First-principles data

According to r2SCAN+U+rVV10, NiScO3 (R3) has a maximum atomic magnetic moment μ_max of 1.56 μB, a saturation magnetization of 0.23 T and a ferromagnetic stabilization energy relative to the lowest competing magnetic order of 12.5 meV per magnetic atom.

According to GGA-PBE, potassium manganese chloride (Pnma) has a maximum atomic magnetic moment μ_max of 4.29 μB, a saturation magnetization of 0.00 T and a ferromagnetic stabilization energy relative to the lowest competing magnetic order of -91 meV per magnetic atom. Experiment gives it an ordered moment of 3.78 μB (orthorhombic, for Mn, 1.4 K).

According to r2SCAN meta-GGA, CuPt3O4 (Pm-3n) (remark: the magnetic order is undecided) has a maximum atomic magnetic moment μ_max of 0.11 μB, a saturation magnetization of 0.02 T, an abs(P(EF)) of 51 % and a ferromagnetic stabilization energy relative to the lowest competing magnetic order of 3 meV per magnetic atom.

According to r2SCAN meta-GGA, Ag4IrO4 (I422) has a maximum atomic magnetic moment μ_max of 0.77 μB, a saturation magnetization of 0.00 T, an abs(P(EF)) of 0.0 % and a ferromagnetic stabilization energy relative to the lowest competing magnetic order of -112 meV per magnetic atom.

At the r2SCAN meta-GGA level, MnCo2 (Cmmm) shows a maximum atomic magnetic moment μ_max of 3.31 μB, a saturation magnetization of 2.30 T, an abs(P(EF)) of 23 % and a ferromagnetic stabilization energy relative to the lowest competing magnetic order of 99 meV per magnetic atom.

At the r2SCAN meta-GGA level, KRuIrO6 (P312) shows a maximum atomic magnetic moment μ_max of 1.16 μB and a saturation magnetization of 0.00 T.

At the r2SCAN meta-GGA level, manganese silicon nitride (I-42d) shows a maximum atomic magnetic moment μ_max of 3.79 μB, a saturation magnetization of 0.00 T and a ferromagnetic stabilization energy relative to the lowest competing magnetic order of -351 meV per magnetic atom.

At the r2SCAN+rVV10 level, AgTcF7 (C2/c) shows a maximum atomic magnetic moment μ_max of 0.98 μB, a saturation magnetization of 0.00 T and a ferromagnetic stabilization energy relative to the lowest competing magnetic order of -81 meV per magnetic atom.

According to r2SCAN meta-GGA, Gd8O5N4H2 (R3m) (remark: the magnetic order is undecided) has a maximum atomic magnetic moment μ_max of 6.92 μB, a saturation magnetization of 0.00 T and a ferromagnetic stabilization energy relative to the lowest competing magnetic order of -1 meV per magnetic atom.

According to r2SCAN meta-GGA, TiFe5Si2 (P4/mmm) (remark: the magnetic order is undecided) has a maximum atomic magnetic moment μ_max of 2.86 μB, a saturation magnetization of 0.54 T, an abs(P(EF)) of 75 % and a ferromagnetic stabilization energy relative to the lowest competing magnetic order of -1.4 meV per magnetic atom.

At the r2SCAN+U level, La2ZnCoO6 (R-3) shows a maximum atomic magnetic moment μ_max of 1.07 μB, a saturation magnetization of 0.00 T and a ferromagnetic stabilization energy relative to the lowest competing magnetic order of -3 meV per magnetic atom.

According to r2SCAN meta-GGA, Fe5Al (C2/m) has a maximum atomic magnetic moment μ_max of 2.72 μB, a saturation magnetization of 2.01 T, an abs(P(EF)) of 20 % and a ferromagnetic stabilization energy relative to the lowest competing magnetic order of 129 meV per magnetic atom.

At the r2SCAN+U level, Sr2NiPoO6 (Fm-3m) shows a maximum atomic magnetic moment μ_max of 1.61 μB, a saturation magnetization of 0.00 T and a ferromagnetic stabilization energy relative to the lowest competing magnetic order of -100.4 meV per magnetic atom.

At the PBE+U level, Sr2FeIrO6 (C2/m) shows a maximum atomic magnetic moment μ_max of 3.83 μB, a saturation magnetization of 0.18 T, an abs(P(EF)) of 96 % and a ferromagnetic stabilization energy relative to the lowest competing magnetic order of -25 meV per magnetic atom.

At the r2SCAN+U level, delafossite silver chromite shows a maximum atomic magnetic moment μ_max of 2.47 μB, a saturation magnetization of 0.00 T and a ferromagnetic stabilization energy relative to the lowest competing magnetic order of -4 meV per magnetic atom.

According to r2SCAN meta-GGA, NbVNi (R-3m) (remark: the magnetic order is undecided) has a maximum atomic magnetic moment μ_max of 0.42 μB, a saturation magnetization of 0.15 T, an abs(P(EF)) of 4 % and a ferromagnetic stabilization energy relative to the lowest competing magnetic order of 1 meV per magnetic atom.